Computed values

crystal, symmetry, system, theory, remark, result
orthorhombic Ca2MgSe3, Immm, "As substitutional on Se (site 2 of 2), on 1 of 15 sublattice sites", PET-OMat-S+D3(BJ) (machine-learned potential), -, substitutional energy 2.55 eV
orthorhombic RbCu2VS4, Ama2, "Tl substitutional on Rb, on 1 of 4 sublattice sites", PBEsol, -, substitutional energy 2.00 eV
trigonal Cr3HfTi2N6, P3m1, -, r2SCAN+rVV10, -, density of states within about 0.4 eV of the Fermi energy 0.276 states/eV per atom; DOS spin polarization near EF -7.27 %; maximum site-projected spin moment 2.536 μB
(001) cubic TaSn surface, P2_13, d_slab = 13.5 Å, r2SCAN, -, work function φ 4.19 eV
Sb4O5Cl2, P21/c, "S substituting for Cl, 1 in 8", HSE06, -, substitutional energy 2.59 eV
orthorhombic Ti2RuCoSi2, Pmn2_1, -, PET-OMat-S (machine-learned potential), -, lowest ω_opt(Γ) (< 0 if imaginary) 113.4 cm^-1
tetragonal NaSe2, I-42d, -, PBEsol, -, computed maximum gap around the Fermi energy 1.152 eV; computed highest occupied to lowest unoccupied eigenvalue gap 1.152 eV
orthorhombic Fr4CuBr3, Cmmm, -, MS1, -, heat of formation -1.27 eV atom⁻¹
(110) tetragonal ZrCd surface, P4/nmm, d_slab = 8.7 Å, LDA, -, work function φ 3.97 eV
triclinic BaSn2Te3, P-1, -, r2SCAN, doubtful: it includes the strain energy of another functional's geometry, heat of formation -0.81 eV atom⁻¹
monoclinic C6NH6Br3, P2_1/m, "I substitutional on Br (site 1 of 3), on 1 of 6 sublattice sites", LDA, -, computed maximum gap around the Fermi energy 3.328 eV; computed highest occupied to lowest unoccupied eigenvalue gap 3.328 eV
(101) tetragonal Ta4Ir5Zn surface, P4/mmm, d_slab = 11.4 Å, r2SCAN, -, computed band gap Eg 0.00 eV